Simulation summary

r2SCAN-D4//ωB97X-D3(BJ) predicts that the gas-phase dissociative electron attachment e⁻ + VF4 → VF3⁻ + F (remark: not checked against measurements; a structure keeps a stray imaginary mode) has a thermodynamic threshold energy at 0 K of 3.53 eV.

CCSD(T)//ωB97X-D3(BJ) gives the gas-phase electron-impact dissociative ionization PtO(OH)$_{2}$ + e⁻ → O⁺ + Pt(OH)$_{2}$ + 2e⁻ (remark: not checked against measurements; a large triples correction; a ground state's spin is unsure) a thermodynamic threshold energy at 0 K of 16.75 eV.

PBE0-D3(BJ)//ωB97X-D3(BJ) predicts that the gas-phase dissociative ionization e⁻ + SiCl2(OMe) → SiCl2 + OCH3⁺ (rearranged) + 2 e⁻ (remark: not checked against measurements) has a thermodynamic threshold energy at 0 K of 10.36 eV.

PBE0-D3(BJ)//ωB97X-D3(BJ) predicts that the gas-phase dissociative electron attachment e⁻ + AlH2(NEtMe2) → AlH(NEtMe2)⁻ (as loosely held pieces) + H (remark: not checked against measurements) has a thermodynamic threshold energy at 0 K of 2.75 eV.